Calculated properties

When the recoil ejection of Br from the surface of initially bare amorphous HfO2, then modified (added HBr: 7.5 per nm²) (kick along the outward normal to the Br atom, which has no covalent bonds to the surface and lies 2.23 Å below the highest atom, 1.19 nm² cell at 0 K) is calculated with DFT-r2SCAN (remark: a learned potential made the glass), the Br-H distance at its nearest contact with the surface (before the kick) is 2.21 Å and the pre-kick Bader charge of the kicked Br is -0.70 e.